DFT results

the gas-phase reaction GaCl2(NCO) → GaCl2 + NCO / r2SCAN-D4//PBE0-D3(BJ) (remark: not checked against measurements) / bond dissociation enthalpy at 298 K 383.7 kJ/mol